| formula | symmetry | case | functional | remark | result |
|---|---|---|---|---|---|
| orthorhombic PbZn3Se3Te | Pmm2 | in the PbCd3Se3Te lattice | r2SCANh | - | theoretical band gap 1.91 eV |
| hexagonal V4ZnC2As | P-6m2 | - | PET-OMat-S (machine-learned potential) | - | lowest optical phonon at the zone centre (negative if imaginary) 100.2 cm⁻¹ |
| trigonal YAgTe2 | P-3m1 | - | HSE | - | theoretical band gap 1.06 eV |
| tetragonal CaSnN2 | P4/nmm | in the CaZrN2 lattice | MGGAC | - | onset of strong absorption (10 per μm) 3.053 eV; reflectance at 589 nm 19.34 %; refractive index at 589 nm 2.563; extinction coefficient at 589 nm 0.118; refractive index at 193 nm 2.180; extinction coefficient at 193 nm 1.371 |
| orthorhombic Hf2Pt2GaBi | Pmm2 | - | LC-ωPBE | doubtful: it includes the strain energy of another functional's geometry | energy relative to the I-42d order -4.196 meV/atom |
| rhombohedral PdAu2Al4 | R-3m | - | optB88-vdW | - | density of states within about 0.2 eV of the Fermi level 0.348 states/eV per atom |
| BaGeAs2O8 | C2/m | +0.8% biaxial strain in the (001) plane | HSE | - | onset of strong absorption (10 per μm) 6.199 eV; reflectance at 589 nm 7.445 %; refractive index at 589 nm 1.750; extinction coefficient at 589 nm 0.000; refractive index at 193 nm 2.113; extinction coefficient at 193 nm 0.203 |
| monoclinic Mn3Pt5 | P2/m | -1% equibiaxial strain in (001) | GGA-PBEsol | - | magnetic moment 0.00 μB/atom |
| tetragonal Ba3CaTa4Ir4 | I4mm | uniaxially strained by +2.4% along [100], zero transverse strain | r²SCAN | - | density of states within about 0.4 eV of the Fermi level 0.802 states/eV per atom; energy relative to the unstrained cell 6.395 meV/atom; uniaxial stress, positive in tension 3.347 GPa |
| monoclinic SiSTe | P2/m | - | LDA | - | density of states within about 0.2 eV of the Fermi level 0.187 states/eV per atom |
| monoclinic Cs2SrSnGeTe4 | Cm | in the Cs2SrSnGeSe4 lattice | mBEEF | - | hole mass (harmonic mean over directions) 0.447 m_e |
| tetragonal ordered Rb0.5K0.5N3 | I422 | - | ωB97X | - | theoretical smallest direct gap 10.18 eV |
| monoclinic AsSeF | P21 | - | r2SCAN+D3(BJ) | without LO-TO splitting | highest zone-center phonon 572 cm-1 |
| HfFe4Zr | F-43m | -1% uniaxial strain along [001] | LDA | - | theoretical band gap 0.00 eV |
| tetragonal Hf5IrIn4 | P4/mmm | - | GGA-PBEsol | - | density of states within about 0.2 eV of the Fermi level 0.682 states/eV per atom |
| monoclinic BaSrSnS4 | P21/m | - | HSE | - | formation energy -1.54 eV/atom |